rhombohedral Hg2Zn3S2Te3 (R3m), (10-10) biaxial strain, ε_∥ = +1%, ε_⊥ = 0 by DFT (r2SCAN) → lowest optical phonon at the zone centre (negative if imaginary) 19.69 cm⁻¹
orthorhombic BaSrZn4In2Ga2 (Amm2), cell parameters taken from BaSrMg4In2Ga2 by DFT (PBEsol) → lowest optical phonon at the zone centre (negative if imaginary) 14.86 cm⁻¹
kotulskite (PdTe) (P63/mmc), +1.2% uniaxial strain along [1-100] by PET-OMat-S (machine-learned potential) → lowest optical phonon at the zone centre (negative if imaginary) 63.74 cm⁻¹
rhombohedral Al4BAs3Sb2 (R3m), P = 2 GPa by DFT (r2SCAN) → change in volume -2.741 %